Computed values

Task: estimate the r2SCAN+rVV10 result for rs-MgO (16-f.u. supercell, 4 Mg replaced with Be) (one special quasirandom structure, (001) film biaxially strained by +1%, space group P1, pseudocubic a ≤ b) (remark: this method missed its lab check; r2SCAN+rVV10 missed a lab check of how strain shifts anatase's soft mode).
Answer: soft-mode frequency along a 393 cm-1, soft-mode frequency along b 396 cm-1, soft-mode frequency along c 434 cm-1, soft-mode share of the ionic permittivity along a 0.13, soft-mode share of the ionic permittivity along b 0.10 and soft-mode share of the ionic permittivity along c 0.06

Q: What does a collision-limit estimate on r2SCAN-D4//PBE0-D3(BJ) give for the gas-phase reaction BiH2(NHtBu) → BiH2 + NHtBu (remark: not checked against measurements)?
A: The log10 of an upper bound on the high-pressure rate constant in s⁻¹ (200 °C) is -0.1, the log10 of an upper bound on the high-pressure rate constant in s⁻¹ (300 °C) is 3.2 and the log10 of an upper bound on the high-pressure rate constant in s⁻¹ (400 °C) is 5.5.

Q: What does r²SCAN give for H_i in Cu in No. 225 (most favorable position, H 6-fold coordinated by Cu)?
A: The shortest H-Cu distance is 1.83 Å and the distance of H from the nearest ideal Cu site is 1.79 Å.

Task: estimate the r²SCAN result for Ir in No. 225 (under [211] uniaxial tensile stress).
Answer: Young's modulus (at small strain) 614 GPa